compound, space group, system, measured, functional, remark, result
Fr5HF4, I4/m, "(1 1 0) surface, 13.7 Å thick film", -, HSE06, -, surface energy γ 0.16 J/m²
BaHf3N4, P63/mmc, "Ti-on-Hf substitution (Ti_Hf) (site 2 of 2), on 1 of 18 sublattice sites", -, optPBE-vdW, -, density of states within about 0.4 eV of the Fermi energy 0.282 states/eV per atom
beta-tungsten diphosphide, -, "Au-on-W substitution (Au_W), 12.5% Au-doped", -, TASK, "doubtful: the average over energy may be far from the value at the Fermi level itself, and can even change the other way", density of states within about 0.4 eV of the Fermi energy 0.223 states/eV per atom
Sc2Ga2GeO8, C2/m, "neutral Sc interstitial, 26-atom cell", -, GW (G0W0 from HSE06), doubtful, calculated largest energy gap near the Fermi level 1.840 eV
TaMo5, P-3m1, -, -, PBEsol, -, elastic constant C33 404.0 GPa; elastic constant C44 136.6 GPa; polycrystalline Poisson's ratio ν (Hill average) 0.309; polycrystalline longitudinal elastic wave velocity v_l 6.035 km s⁻¹; v_t (polycrystal) 3.174 km s⁻¹; Debye temperature Θ_D from the average sound velocity 422.3 K
Cs2PtI2Br2, Pmm2, -, -, HSE06, -, arithmetic mean of the Voigt and Reuss shear moduli 4.53 GPa; VRH-averaged elastic modulus E 11.34 GPa; polycrystalline Poisson's ratio ν (Hill average) 0.251; polycrystalline longitudinal elastic wave velocity v_l 1.778 km s⁻¹; v_t (polycrystal) 1.026 km s⁻¹; Debye temperature Θ_D from the average sound velocity 93.20 K
Ti4SiC2As, P-6m2, "neutral Ti vacancy (site 1 of 2), 32-atom cell", -, r2SCAN, -, average outward displacement of the defect's nearest neighbors 0.115 Å; maximum change in position of a host atom 0.117 Å
Ti4C3Ge MAX phase, -, "Hf-on-Ti substitution (Hf_Ti) (6-fold site), 12.5% Hf-doped", -, HISS, -, density of states within about 0.4 eV of the Fermi energy 0.221 states/eV per atom
Co3ZnGa2, P4/mmm, -, -, PBEsol, -, lattice parameter along the a axis 2.836 Å; c-axis length 8.492 Å
RuRhTe4, P21/c, "(0 1 0) surface, 12.8 Å thick film", -, r2SCAN, -, mean NN distance 2.614 Å; film thickness t from the outermost nuclear positions 11.35 Å; shortest nearest-neighbor distance 2.516 Å
Pt (platinum), I4/mmm, "(1 1 0) surface, 16.6 Å thick film", Pt (Fm-3m): mean surface energy 2.28 J/m² (solid at melting point), MEAM (force field), -, surface energy γ 1.14 J/m²
Y2CoIn2, C2/m, -, -, PBEsol, -, density of states within about 0.4 eV of the Fermi energy 0.719 states/eV per atom
ZrNiCu4, F-43m, "vanadium-on-Zr substitution, 12.5% V-doped", -, HSE06, -, density of states within about 0.4 eV of the Fermi energy 0.339 states/eV per atom
NiAu2Ag3Pd6In3, Cm, -, -, r2SCAN, -, calculated E_gap 0.00 eV
Ag4Zn2Ga5, C2/m, "(0 0 1) surface, 12.6 Å thick film", -, HSE06, doubtful: it includes the strain energy of another functional's geometry, surface energy γ 0.87 J/m²
Zr6C2O, Pnnm, -, -, PBEsol, -, incompressibility 154 GPa
CaCu3PdZn2, Fmm2, -, -, r2SCAN, -, formation enthalpy -0.26 eV/atom
Zr6CoAs2, P31m, "neutral native Zr interstitial (Zr_i), 27 atoms per supercell, pure elements as reference", -, HSE06, doubtful: it includes the strain energy of another functional's geometry, formation energy E_f 5.20 eV
Fe3CoNi4, R3m, -, -, PBEsol, -, lattice parameter along the a axis 2.454 Å; c-axis length 48.51 Å
Heusler MnCo2Si, Fm-3m, -, "ordered moment 3.57 μB (Heusler, for Mn)", PBEsol, -, density of states within about 0.4 eV of the Fermi energy 0.379 states/eV per atom; spin polarization around the Fermi energy 64.57 %; maximum local spin moment 2.914 Bohr magnetons
Al2CO, I-42d, -, -, HSEsol, -, calculated E_gap 2.76 eV
YSi3, I4/mmm, "Yb-on-Y substitution (Yb_Y) (site 1 of 2), on 1 of 8 sublattice sites", -, HSE06, -, density of states within about 0.4 eV of the Fermi energy 0.286 states/eV per atom
Rb2KRhCl6, P-3m1, "(11-20) surface, 10.5 Å film", -, vdW-DF-cx, doubtful: it includes the strain energy of another functional's geometry, surface energy γ 0.20 J/m²
CaZrO3, R-3, "(0001) surface, 10.1 Å film", -, PBEsol, -, surface energy γ 0.91 J/m²